{"formula": "KCdInBr6", "sg": "P-31c", "xc": "r²SCAN+rVV10", "heat of formation [eV per atom]": -1.23}
{"formula": "Ca₂Pt₄Sn₃", "sg": "Cmce", "xc": "r2SCAN", "DOS(EF) [per eV per atom]": 0.44}
{"formula": "Ti3Ru4Sn", "sg": "Pmmm", "xc": "r2SCAN", "tin 5p occupation number per atom": 2.7, "DOS-weighted average of E − EF over occupied Sn 5p states [eV]": -4.49}
{"formula": "PdCu₆Au₅", "sg": "Immm", "xc": "r2SCAN", "remark": "metallic, and in good metals electrons carry most of the heat", "B/G": 3.43, "longitudinal sound velocity vL [km s⁻¹]": 3.97, "transverse elastic wave velocity vt [km s⁻¹]": 1.82, "mean acoustic wave velocity [km s⁻¹]": 2.05, "θD [K]": 251, "minimum lattice contribution to the thermal conductivity [W/mK]": 0.72}